Simulation summary

(1 1 0) BiCuZn surface (F-43m), t_film = 8.7 Å; r²SCAN+SOC (remark: doubtful: it includes the strain energy of another functional's geometry); surface energy σ 0.4 J/m2
BaRh2Cd (Pmmn); PET-OMat-S (machine-learned potential); volume 27 Å³/atom
Cd4La3Pt4 (Immm); PET-OMAD-S (machine-learned potential); enthalpy of formation -0.8 eV atom⁻¹
Cu10Sn3 (P63/m), Ni substituting for Cu (site 2 of 4), 1 in 20; r²SCAN (remark: doubtful); density of states within about 0.4 eV of the Fermi energy 0.251 states/eV per atom
TiAg2 (P6/mmm), (10-11) surface, 6.7 Å film; r²SCAN; work function Φ 4.4 eV
CaIn2STe3 (C2); GAM (remark: doubtful: it includes the strain energy of another functional's geometry); enthalpy of formation -0.5 eV atom⁻¹
AlGa7P8 (Pm), point defect V(Ga)⁰ (site 1 of 5), 32 atoms per supercell, pure elements as reference; r²SCAN; E_form 4.8 eV
HfSeTe (Pm), 2D form, 2-layer; HSE06+D3(BJ) (remark: doubtful); calculated minimum direct energy gap 0.358 eV
MnS6Ta2 (C2/m), 2D form, 1 layer thick; HSEsol; calculated VBM–CBM gap 0.0 eV
(1 0 0) AgLiMoO4 surface (I-4), t_film = 5.0 Å; r²SCAN+rVV10; ionization potential 7.0 eV
GeS2 (germanium(IV) sulfide) (Fdd2), (0 1 0) slab, t_film = 20.7 Å; TPSS; calculated VBM–CBM gap 1.9 eV [experiment: bulk GeS2 (amorphous, glass): optical gap = 3.2 eV (approximate)]
Sc4ZrN4 (I4/m), (101) surface, 11.4 Å film; PBEsol; calculated VBM–CBM gap 0.0 eV